Calculations on the band of the bend of OH bonded to two Al (the 4th highest in wavenumber of 4 such; one mode per cell) at the reacting site after the step O-H* + MoOCl4 → O-MoOCl3* + HCl on hydroxylated α-Al2O3(0001) with a bridging OH density of 15.3 nm⁻² (1.4 nm² cell) with rev-vdW-DF2 (remark: such values missed their lab check in r2SCAN+rVV10; the product may have lower forms; less sure, as it couples to atoms that were held) yield a ν̃_harm of 753 cm⁻¹.
With rev-vdW-DF2, we obtain for the band of the O-H stretch of weakly hydrogen-bonded OH bonded to Si (one mode per cell) at the reacting site before the step O-H* + GaMe3 → O-GaMe2* + CH4 on α-cristobalite SiO2(101) with 4.9 single silanols per nm² (1.6 nm² cell) (remark: such values missed their lab check in r2SCAN+rVV10) a ν̃_harm of 3540 cm⁻¹.
With HSE06 at r2SCAN's lattice, we obtain for a complex of H in an interstitial position and a F-on-N substitution in alpha-GaN (charge +1, C1 symmetry, local vibrational mode: the highest of 4) a harmonic mode frequency ω (72-site supercell, Brillouin zone sampled at one point) of 1859 cm⁻¹.
With r2SCAN+rVV10, we obtain for the band of the torsion of OH bonded to Hf (one mode per cell) at the reacting site before the step O-H* + HfCl4 → O-HfCl3* + HCl on hydroxylated (-111) surface of monoclinic HfO2 with 2.3 terminal OH/nm² and 2.3 bridging OH/nm² (1.3 nm² cell) (remark: such values missed their lab check in r2SCAN+rVV10) a ν̃_harm of 534 cm⁻¹ and a harmonic wavenumber with deuterium substituted for hydrogen of 403 cm⁻¹.
Calculations on C on O's site next to Mg on Zr's site in monoclinic ZrO2 [P21/c] (charge +4, at a 3-fold site of O, C1 symmetry, local vibrational mode: the 2nd highest of 3) with r2SCAN (remark: its lab check passed, but had no case like this) yield a ν_harm of 1444 cm⁻¹ and a harmonic wavenumber ν̃ with the defect's carbon-12 atom replaced by carbon-13 of 1404 cm⁻¹.
Calculations on the band of the symmetric Mo-O stretch of O bonded to Mo and Zn (mixed with the skeletal bend at Zn bonded to four O; one mode per cell) at the reacting site after the step O-H* + MoO2Cl2 → O-MoO2Cl* + HCl on hydroxylated wurtzite ZnO(0001), with 5.6 bridging OH per nm² (1.1 nm² cell) with rev-vdW-DF2 (remark: such values missed their lab check in r2SCAN+rVV10; the slab has an unscreened polarization field; the product may have lower forms) yield a ν̃_harm of 819 cm⁻¹.
With ωB97X-D3(BJ), we obtain for gaseous HfOF⁻ (singlet, anion of: fluorooxohafnium) a harmonic vibrational frequency of mode 1 of 3 (ascending order) of 183 cm⁻¹, a harmonic vibrational frequency of mode 2 of 3 (ascending order) of 545 cm⁻¹ and a harmonic vibrational frequency of mode 3 of 3 (ascending order) of 899 cm⁻¹.
With r2SCAN+rVV10, we obtain for the band of the wag of H bonded to Ge and Si (mixed with the torsion of GeH2 bonded to Ge; one mode per cell) at the reacting site after the step Ge2H6(g) → Ge2H5* + H* (at neighbouring atoms of two dimers in one row (bare Si and bare Si)) on adsorbate-free Si(001)-(2x1) (2.4 nm² cell) (remark: the product may have lower forms) a ν̃_harm of 753 cm⁻¹ and a harmonic wavenumber with deuterium substituted for hydrogen of 534 cm⁻¹.
Calculations on the band of the antisymmetric N-C stretch of CH3 bonded to N (mixed with the skeletal bend at Si bonded to two C and two N; one mode per cell) at the reacting site after the step N-H* + SiMe2(NMe2)2 → N-SiMe2(NMe2)* + HNMe2 on β-Si3N4(0001) surface terminated with 6.0 NH2 and 6.0 NH per nm² (1.5 nm² cell) with r2SCAN+rVV10 (remark: such values missed their lab check in r2SCAN+rVV10; the product may have lower forms) yield a ν̃_harm of 1187 cm⁻¹ and a harmonic wavenumber with deuterium substituted for hydrogen of 1179 cm⁻¹.
Calculations on a Si-on-Y substitution in cubic Y2O3 (charge +1, C2 symmetry, local vibrational mode: the 3rd highest of 4) with RPBE at r2SCAN's lattice (remark: its lab check passed, but had no case like this) yield a ν_harm of 738 cm⁻¹.
Calculations on gaseous NiFCl⁻ (doublet, anion of: chlorofluoronickel) with ωB97X-D3(BJ) yield a harmonic vibrational frequency of mode 1 of 4 (ascending order) of 86 cm⁻¹, a harmonic vibrational frequency of mode 2 of 4 (ascending order) of 122 cm⁻¹, a harmonic vibrational frequency of mode 3 of 4 (ascending order) of 327 cm⁻¹ and a harmonic vibrational frequency of mode 4 of 4 (ascending order) of 546 cm⁻¹.
Calculations on a complex of a Si-on-In substitution and a N-on-O substitution in bixbyite In2O3 [Ia-3] (charge 0, C1 symmetry, local vibrational mode: the 4th highest of 7 found about its light atoms) with r2SCAN (remark: its lab check passed, but had no case like this; the structure may be metastable in r2SCAN) yield a ν_harm of 666 cm⁻¹, a harmonic frequency with the defect's ²⁸Si replaced by ³⁰Si of 661 cm⁻¹ and a harmonic frequency with ¹⁸O substituted for ¹⁶O at a nearby O site of 648 cm⁻¹.